Computed values

* gas-phase reaction BHCl2 → BCl2 + H: a collision-limit estimate on ωB97M(2)//PBE0-D3(BJ) with Lindemann falloff (remark: not checked against measurements) lg(k_upper / s⁻¹) at 300 °C, 100 Pa of N2 -27.4
* the gas-phase reaction cyclo[C(CH3)CH2CH2CH2CH2CH] → cyclo[C(CH3)CHCH2CH2CH2CH] + H: a collision-limit estimate on ωB97M-V//PBE0-D3(BJ) with Lindemann falloff (remark: not checked against measurements) lg(k_upper / s⁻¹) at 300 °C, 100 Pa of N2 -14.7
* gas-phase reaction cyclo[CH(CH2CH3)CH2CH2CH2CH2] → cyclo[CH(CH2)CH2CH2CH2CH2] + CH3: a collision-limit estimate on CCSD(T)//PBE0-D3(BJ) with Lindemann falloff (remark: not checked against measurements) lg(k_upper / s⁻¹) at 300 °C, 100 Pa of N2 -14.4
* gas-phase reaction Ru(acac)3 → Ru(acac)2 + acac, acac: acetylacetonate: a collision-limit estimate on PBE0-D3(BJ) with Lindemann falloff (remark: not checked against measurements) lg(k_upper / s⁻¹) at 300 °C, 100 Pa of N2 -6.1
* gas-phase reaction Rh(EtCp)(cod) → Rh(cod) + EtCp, cod: 1,5-cyclooctadiene: a collision-limit estimate on CCSD(T)//PBE0-D3(BJ) with Lindemann falloff (remark: not checked against measurements) lg(k_upper / s⁻¹) at 300 °C, 100 Pa of N2 -16.7
* gas-phase reaction SiBr2(CH3)2 → SiBr2CH3 + CH3: a collision-limit estimate on CCSD(T)//PBE0-D3(BJ) with Lindemann falloff (remark: not checked against measurements) lg(k_upper / s⁻¹) at 300 °C, 100 Pa of N2 -15.9
* gas-phase reaction TaCp(CO)4 → Ta(CO)4 + Cp: a collision-limit estimate on ωB97M(2)//PBE0-D3(BJ) with Lindemann falloff (remark: not checked against measurements) lg(k_upper / s⁻¹) at 300 °C, 100 Pa of N2 -30.0
* gas-phase reaction NbH3Cp2 → NbH2Cp2 + H: a collision-limit estimate on CCSD(T)//PBE0-D3(BJ) with Lindemann falloff (remark: not checked against measurements) lg(k_upper / s⁻¹) at 300 °C, 100 Pa of N2 -6.7